Calculated properties

When a C atom (in C5H10O2; bonded to 4 C) of reacted tBuCOOH (turned into C6H13O2 (with CH3 from the slab, on Si)) on a-SiO2 with CH3 bonded to surface Si at 4.1 groups/nm² (coverage 0.69 per nm²) is calculated with r2SCAN ΔSCF on r2SCAN+rVV10 geometries (remark: not checked against measurements; one small patch, and a learned potential made the glass; other products may be lower), the core-level C 1s binding-energy shift (relative to C bonded to 4 C in gaseous tBuCOOH) is -1.34 eV, the initial-state part of the C 1s shift (relative to C bonded to 4 C in gaseous tBuCOOH) is -0.54 eV and the final-state (screening) part of the C 1s shift (relative to C bonded to 4 C in gaseous tBuCOOH) is -0.80 eV.